Computed values

formula; system; method; result
Re_6 cluster on graphene; lowest flat-lying form; r2SCAN+rVV10; "shortest Re-Re distance within the cluster 2.23 Å; shortest distance to a surface C atom 2.10 Å; net Bader charge on the cluster 1.66 e; net Hirshfeld spin moment on the cluster 1.6 μB; adhesion energy against the free cluster frozen in this shape (positive if bound) 2.44 eV"
a 3-atom Re cluster on bare α-Al2O3(0001); lowest flat-lying form; r2SCAN+rVV10; "shortest Re-Re distance within the cluster 2.28 Å; shortest distance to a surface O atom 2.11 Å; net Bader charge on the cluster 0.00 e; net Hirshfeld spin moment on the cluster 0.9 μB; adhesion energy against the free cluster frozen in this shape (positive if bound) 5.77 eV"